First-principles data

formula  system  theory  antimony–silicon distance for the 3 closest silicon neighbors [Å]  Sb–Si stretching force constant for the 3 nearest Si neighbors [eV/Å²]  Sb–Si distance (4th nearest Si atom) [Å]  k_stretch(Sb–Si) for the 4th nearest Si [eV/Å²]
4H-carborundum  Sb substituting for C, polytype 4H, h site of the C sublattice, defect charge +1  r²SCAN  2.30  18.2  2.32  17.0